bare Al(111), ordered monolayer of the alcohol C12H26O (R-OH → RO* + ½ H2, R = dodecyl), 4.15 molecules per nm², 2 per cell by BEEF-vdW on rev-vdW-DF2 geometries (remark: this kind of calculation missed its lab check; such changes were mostly too negative; a thicker slab binds a little more weakly) => coating-induced work function change -0.76 eV
amorphous In-Ga-Zn-O (In:Ga:Zn = 10:1:1), In atom (bonded to 6 O at 2.04 to 2.43 Å), defect-free, quenched sample 6 by HSE06 on r2SCAN geometries (remark: such values missed their lab check, which had only other elements; a learned potential made the glass) => ¹¹⁵In quadrupole coupling C_Q (eQV_zz/h) -284 MHz
amorphous In-Zn-O with In:Zn = 2:1, O atom (bonded to 2 In and 2 Zn; 3.05 Å from the defect) at interstitial H (charge -1; as H on metal; nearest metals In at 1.9 Å, In at 1.9 Å, In at 2.5 Å, In at 3.1 Å and In at 3.4 Å) by LAK on r2SCAN geometries (remark: such values missed their lab check; a learned potential made the glass; the structure isn't a minimum in HSE06; usually not the lowest form at this charge; includes a lasting rearrangement of the glass; the sign means little, as η is near 1) => NQCC C_Q for ¹⁷O 1.51 MHz
monoclinic hafnium oxide, W–Ca defect pair (W_Hf–Ca_Hf), charge -2, spin 1, about C1 symmetry, nucleus: Hf with 7 O at 2.06 to 2.25 Å, 3.41 Å from the atom with the most spin by HSE06 => Voronoi spin population of the atom 0.004 electrons, d-projected spin magnetization within the atom's PAW sphere 0.003 electrons
Ir(111), with a quarter layer of O in fcc hollows (2×2), C atom (bonded to H and 2 C; one of 2 alike) of intact adsorbed (1,3-cyclohexadiene)(methylcyclopentadienyl)iridium, coverage 0.98 per nm² by RPBE ΔSCF on r2SCAN+rVV10 geometries (remark: not checked against measurements; partly dissociated, with a bond stretched by over 18%; a bond of the surface opens) => core-level C 1s binding-energy shift (relative to C bonded to H, 2 C and Ir in gaseous Ir(MeCp)(chd), C-C 1.42 to 1.43 Å, C-Ir 2.27 Å, after adding the adsorbate-free surface's work function) -1.34 eV
hydroxylated bixbyite Y2O3(111), with 3.1 bridging OH per nm², after replacing 0.5 OH per nm² by Br, 1.94 nm² cell by rev-vdW-DF2//r2SCAN+rVV10 => ΔE_vac vs. the unmodified surface (referenced to the potential deep in the slab) 0.38 eV
fluorinated ZnO(10-10) (wurtzite) with F at 11.9 per nm², C atom (in C5H7O2; bonded to 3 H and C; one of 2 alike) of reacted acetylacetone (enol) (split into C5H7O2 (on Zn) and H (on O)), coverage 0.75 per nm² by PBEsol ΔSCF on r2SCAN+rVV10 geometries (remark: its lab check passed, but had no case like this; the surface is metastable, as it has a lower form; other products may be lower) => C 1s BE (vs. E_vac of the adsorbate-free surface, one-point calibration to experiment) 290.77 eV
4H-silicon carbide (space group No. 186), Mg–C defect pair (Mg_Si–C_Si), 4H polytype, charge +1, Cs symmetry, local vibrational mode: the 2nd highest of 4 by r²SCAN (remark: the ground state's spin is unsure; may lie within the host's longitudinal optical band) => fraction of the mode's kinetic energy localized on the defect's C atom 0.47, modal kinetic energy fraction (one C at 1.43 Å from the defect C) 0.14, kinetic-energy fraction of the mode carried by the higher-contributing of 2 C atoms 1.56 Å from the defect's C 0.11, mode localisation by kinetic energy fraction on the more weakly participating of 2 C neighbours 1.56 Å from the defect's C 0.10, polar angle θ of the displacement relative to c (defect C) 90 °
β-Si3N4 (0001) surface without adsorbates, Cl atom (in Cl2Si; bonded to Si, and to Si of the surface) of the adsorbed product of the step SiCl3* → SiCl2* + Cl* (earlier: Si2Cl6 dissociates at its bond to SiCl3; SiCl3 = trichlorosilyl), coverage 0.67 per nm² by PBEsol ΔSCF on r2SCAN+rVV10 geometries (remark: not checked against measurements; the surface is metastable, as it has a lower form; the product may have lower forms) => Cl 2p3/2 binding energy shift relative to Cl bonded to Si in gas-phase Si2Cl6 -0.60 eV
amorphous Ga-Zn-O with Ga:Zn = 5:1, O atom (bonded to 3 Ga; 3.38 Å from the defect) at interstitial H (charge -1; as a hydroxyl; nearest metals Ga at 2.4 Å, Ga at 2.5 Å, Ga at 2.6 Å, Ga at 2.6 Å and Ga at 2.9 Å) by LAK on r2SCAN geometries (remark: such values missed their lab check; a learned potential made the glass; metals trap two of the electrons; includes a lasting rearrangement of the glass) => NQCC C_Q for ¹⁷O 4.87 MHz
amorphous In-Ga-Zn oxide (In:Ga:Zn = 3:2:1), O atom (bonded to 2 In and 1 Ga; 3.47 Å from the defect) at an O vacancy (charge 0; the missing O was bonded to 3 In; nearest metals In at 1.9 Å, In at 1.9 Å, In at 2.5 Å, In at 3.0 Å and Ga at 3.4 Å) by r²SCAN (remark: not checked against measurements; a learned potential made the glass; with the core hole its sign may differ) => ΔEB(O 1s, initial state) with respect to the pristine-film O average -0.33 eV, initial-state O 1s core-level binding energy shift relative to the same atom in the defect-free structure -0.16 eV
w-aluminum nitride, Y–Sc defect pair (Y_Al–Sc_Al), in its lowest form at each charge by r²SCAN (remark: its two charges lie on unlike sites or axes; not checked against measurements) => E(0/-) - E_VBM 4.74 eV, pressure derivative of the (0/-1) level position above the valence-band maximum 18 meV/GPa, linear pressure coefficient of E_CBM − ε(0/-1) 24 meV/GPa
niobium carbide (space group No. 225), in tension along [100], other stresses relaxed by r²SCAN (remark: past the first instability in r2SCAN) => strain energy at 7.5% tensile strain 93.7 meV/atom, strain energy at 10% tensile strain 151.6 meV/atom, strain energy at 12.5% tensile strain 215.6 meV/atom, strain energy at 15% tensile strain 282.4 meV/atom, strain energy at 17.5% tensile strain 349.7 meV/atom, strain energy at 20% tensile strain 415.9 meV/atom
clean Ge(100)-p(2×2) buckled-dimer surface after addition of 4.7 F atoms per nm², recoil ejection of F from the surface, kick along the outward normal to the F atom, which has 1 F-Ge bond to the surface and is outermost, 1.28 nm² cell at 0 K by r2SCAN molecular dynamics (remark: not checked against measurements) => estimated outward kinetic energy Ek retained by the fluorine atom after ejection by a recoil of 5.18 eV 0.10 eV, estimated outward kinetic energy Ek retained by the fluorine atom after ejection by a recoil of 6.873 eV 1.97 eV
Sb substituting for Se in free-standing monolayer GaSe by dielectric-dependent range-separated hybrid r2SCAN (remark: such values missed their lab check) => E(+/0) - E_VBM 0.69 eV, E_CBM - E(+/0) 3.04 eV, Fermi-level position of the +1/0 charge-state transition, with the vacuum level as zero -6.10 eV, E(0/-) - E_VBM 1.57 eV, E_CBM - E(0/-) 2.17 eV, Fermi-level position of the 0/-1 charge-state transition, with the vacuum level as zero -5.23 eV
gaseous SbMe2(NHtBu), name: (tert-butylamido)dimethylantimony by ωB97X-D3(BJ) => E_ZPE 5.761 eV
the aqueous cleavage of the Mo-O bond of MoO2(OH)-OMoO2OH (a cluster model of MoO3) by HF2⁻ with NH4⁺, 3 further explicit waters, etchant at 1 mol/L, its parts already together, a path on which the metal first binds the new group by PBE0-D3(BJ)/SMD//B3LYP-D4 (remark: this method missed its lab check; the change with temperature is unreliable; a lower path may exist; the metal has fewer neighbors than in many solids, so may react far more easily than its film; the metal may hold too few waters; ωB97M-V's barriers on metals are below measured ones; forms with a further bridge, which can be much lower, were left out) => log10 of the Eyring rate constant per bond (s⁻¹) at 80 °C and 1 M preassociated etchant 8.5
Mo3Al (space group No. 223), vacancy-mediated migration of La, on Mo's site, paired with a vacancy of Mo, rich limits set by the pure elements or spontaneous vacancies, ignoring other compounds by RPBE on r2SCAN geometries (remark: the same calculation in r2SCAN missed its lab check; diffusion in real samples may be far faster) => activation energy of diffusion with equilibrium vacancies, Mo-rich 5.21 eV, activation energy of diffusion with equilibrium vacancies, Al-rich 4.90 eV
alpha-quartz SiO2 (space group P3221), Al on Si's site next to Ga on Si's site, in its lowest form at each charge by r²SCAN (remark: the pair may not be bound; not checked against measurements) => relaxation volume in charge state -2 with the Fermi level at the valence band maximum 15.5 Å³, relaxation volume in charge state -2 with the Fermi level at the conduction band minimum -14.4 Å³, ∂E^f/∂ε_biax, (001) plane, tensile ε > 0, q = -2, EF = VBM -81 meV/%, strain sensitivity of the defect formation energy under [100] uniaxial tensile stress, signed minimum over orientations (q = -2, Fermi level at VBM) -47 meV/%, max. dE_f/dε over orientations (uniaxial stress ∥ [100], tensile ε > 0, q = -2, EF = E_VBM) -24 meV/%
Si(110)–SiO2 interface, O atom (bonded to 1 P at 1.61 Å and 1 Si at 1.63 Å with an angle of 153°; bonded to the added P; 1.8 Å into the amorphous SiO2 from the interface) at a Si dangling bond (backed by two O and one Si) with P in place of the Si (charge 0; 1.5 Å into the amorphous SiO2 from the interface) in a stack by HSE06 ΔSCF (remark: atoms' shifts narrowly missed their lab check; one small model of the interface) => O 1s chemical shift relative to the same atom in the absence of the defect 0.12 eV
La-doped ferroelectric HfO2 (Pca21, 12.5% cation substitution, 3.12% of O sites vacant for charge compensation) with dopants filling adjacent (001) cation planes one after another, stress-free, Hf28La4O62 cell, uniform polarization reversal through the tetragonal structure by r²SCAN (remark: the same calculation in r2SCAN+rVV10 missed its lab check; the polar phase is strongly distorted; the tetragonal structure is no minimum here, so the path may pass by others; real films switch at far lower fields) => Ec (intrinsic, max. path slope, forward) 23.3 MV/cm, backward-switching intrinsic Ec, from the steepest gradient of the energy–polarization path 6.5 MV/cm
ScAl (space group No. 221), Nb dopant on an Al site, rich limits set by the pure elements or spontaneous vacancies, ignoring other compounds by optB86b-vdW on r2SCAN geometries (remark: not checked against measurements) => Nb impurity formation energy in the Sc-rich limit, referenced to bulk Nb -0.60 eV, Nb impurity formation energy in the Al-rich limit, referenced to bulk Nb 0.35 eV
Ti2CN (space group No. 141), Re dopant on a Ti site, an ordered alloy by optB86b-vdW on r2SCAN geometries (remark: not checked against measurements) => Re impurity formation energy, referenced to bulk Re and bulk Ti 3.44 eV
tantalum hemicarbide (space group No. 164), V_Ta–N complex, N next to 5 Ta and 1 C, host C displaced off the lattice sites by r2SCAN+rVV10 on rescaled r2SCAN geometries (remark: not checked against measurements) => interstitial N–vacancy binding energy without zero-point correction (positive = attractive) 1.26 eV, energy released when the vacancy captures an interstitial N atom (positive if exothermic, with r²SCAN zero-point correction) 1.26 eV
the gas-phase ion-pair formation e⁻ + TeH(NEt2) → TeH⁻ + NEt2⁺ (rearranged) + e⁻ by PBE0-D3(BJ)//ωB97X-D3(BJ) (remark: not checked against measurements) => thermodynamic threshold energy at 0 K 4.74 eV
amorphous Nb2O5, reaction Nb-O + H2 → Nb-H + H-O of one molecule with one Nb-O bond, at one 1.88 Å bond picked for a low transition state and for a low product, with the attacked Nb bonded to 5 O, and the leaving O to 2 Nb at an angle of 99° to the bond by r2SCAN+rVV10 (remark: a learned potential made the glass; other bonds change too; reducing the cations instead may be far more favourable; the attacked bond doesn't fully break) => zero-point vibrational energy correction to the reaction energy (isolated molecule and bare glass as reactants) 0.23 eV
non-crystalline Ta2O5 carrying 4.7 OH per nm² of surface, C atom (in C8H20N2OTa; bonded to N and 3 C) of the adsorbed product of the step O-Ta(NtBu)(NEt2)2* + H2O → O-Ta(NtBu)(NEt2)(OH)* + HNEt2 (earlier: Ta(NtBu)(NEt2)3 binds at O-H and loses NEt2 as HNEt2), coverage 0.79 per nm² by HSE06 ΔSCF on r2SCAN+rVV10 geometries (remark: not checked against measurements; one small patch, and a learned potential made the glass; the surface is metastable, as it has a lower form; the product may have lower forms) => core-level C 1s binding-energy shift (relative to C bonded to N and 3 C in gaseous Ta(NtBu)(NEt2)3) -0.43 eV
gas-phase ligand exchange Rh(acac)(cod) + Al(CH3)2Cl → Rh(cod)Cl + Al(acac)(CH3)2, acac: acetylacetonate, cod: 1,5-cyclooctadiene by transition-state theory with Eckart tunneling on PBE0-D3(BJ)//ωB97X-D3(BJ) (remark: not checked against measurements; overstated, as the saddle lies below the reactants) => log10 of the high-pressure-limit rate constant (cm³ molecule⁻¹ s⁻¹) at 100 °C -12.1, log10 of the high-pressure-limit rate constant (cm³ molecule⁻¹ s⁻¹) at 200 °C -13.0, log10 of the high-pressure-limit rate constant (cm³ molecule⁻¹ s⁻¹) at 300 °C -13.6, log10 of the high-pressure-limit rate constant (cm³ molecule⁻¹ s⁻¹) at 400 °C -13.9
reaction Ni(acac)2(g) + 1/2 (CH3)3CNH2(g) → Ni(s) + 2 Hacac(g) + 3/4 C2H4(g) + 1/2 HCN(g), Hacac: acetylacetone (enol), acac: acetylacetonate by rev-vdW-DF2 (remark: this method missed its lab check, putting depositions too far uphill) => reaction energy from total electronic energies 1.52 eV, free energy of reaction, ΔGr, at 200 °C and a partial pressure of 1 bar for each gas -0.14 eV, free energy of reaction, ΔGr, at 300 °C and a partial pressure of 1 bar for each gas -0.45 eV, free energy of reaction, ΔGr, at 400 °C and a partial pressure of 1 bar for each gas -0.75 eV
V_Ge near the SiO2/Si0.5Ge0.5(001) interface with Si0.5Ge0.5 coherently strained to Si, 4.9 Å into the Si0.5Ge0.5 from interface 1, at a site bonded to 2 Ge + 2 Si by TASK (remark: one site in one model; shallow levels aren't counted; the defect moves or rebonds away from this site; its rebonding leaves an atom further out short of a bond) => stable charge state at the VBM of Si0.5Ge0.5 -1 e, equilibrium charge state with EF at the conduction band edge of Si0.5Ge0.5 -2 e
amorphous InGaZnO4 (bare surface), recoil ejection of O from the surface, kick along the outward normal to the O atom, which has 2 O-Ga bonds to the surface and lies 0.38 Å below the highest atom, 1.16 nm² cell at 0 K, one trajectory after a recoil of 7.416 eV by r2SCAN molecular dynamics (remark: a learned potential made the glass) => E⊥(O) at t = 5.94 fs 5.61 eV, E⊥(O) at t = 13.4 fs 2.82 eV, E⊥(O) at t = 23.64 fs 1.74 eV, E⊥(O) at t = 33.7 fs 1.27 eV, E⊥(O) at t = 49.91 fs 0.90 eV, E⊥(O) at t = 65.3 fs 0.76 eV
titanium nitride (space group No. 225), Os hopping between interstitial positions by r²SCAN => Bader charge of Os in the lowest-energy configuration 0.20 e, μ(Os) in the lowest-energy state 0 Bohr magnetons, ground-state relaxation volume 25.7 Å³, nearest osmium-nitrogen separation in the lowest-energy state 1.95 Å, nearest osmium-titanium separation in the lowest-energy state 2.13 Å